DFT results

monoclinic Nb2TiC3 (space group C2/m, No. 12) / optB88-vdW / density of states within about 0.4 eV of the Fermi level: 0.348 states/eV per atom
tetragonal LaIrSiN (space group P4/nmm, No. 129), substitutional P impurity at the N site (P_N), substituted fraction x = 1/8 / HSE06 / density of states within about 0.4 eV of the Fermi level: 0.185 states/eV per atom
orthorhombic PdPt3Ge2 (space group Pmc2_1, No. 26) / HSE06 / density of states within about 0.4 eV of the Fermi level: 0.147 states/eV per atom
tetragonal CoNi5Cu4 (space group P4/mmm, No. 123) / PBEsol / density of states within about 0.4 eV of the Fermi level: 1.283 states/eV per atom / spin polarisation near the Fermi level: -21.12 % / largest spin moment on one atom: 1.703 μB
tetragonal Sc5Ru4Ga (space group P4/mmm, No. 123) / PBEsol / density of states within about 0.4 eV of the Fermi level: 0.714 states/eV per atom
tetragonal La2RuIrP2O2 (space group P-4m2, No. 115), neutral antisite Ru on the Ir sublattice (Ru_Ir), supercell of 32 atoms / optB88-vdW / density of states within about 0.4 eV of the Fermi level: 0.153 states/eV per atom
MgSc2Sn2 (space group P4/mbm) / PBEsol / density of states within about 0.4 eV of the Fermi level: 0.526 states/eV per atom
cubic MgCu4Bi (space group F-43m, No. 216), substitutional Pt impurity at the Cu site (Pt_Cu), substituted fraction x = 1/16 / BLYP / density of states within about 0.4 eV of the Fermi level: 0.325 states/eV per atom
BaRh3Ge2 (space group Imma) / optB88-vdW / density of states within about 0.4 eV of the Fermi level: 0.417 states/eV per atom
tetragonal HfZrAg (space group I4mm, No. 107), substitutional Ti impurity at the Zr site (Ti_Zr), substituted fraction x = 1/9 / r²SCAN+rVV10+SOC / density of states within about 0.4 eV of the Fermi level: 0.529 states/eV per atom
hexagonal Ta4C2SiGe (space group P-6m2, No. 187), neutral vacant C site (Va_C), supercell of 32 atoms / r²SCAN+SOC / density of states within about 0.4 eV of the Fermi level: 0.373 states/eV per atom
cubic CoZnSb (space group F-43m, No. 216), substitutional Sn impurity at the Sb site (Sn_Sb), substituted fraction x = 1/8 / LDA / density of states within about 0.4 eV of the Fermi level: 0.766 states/eV per atom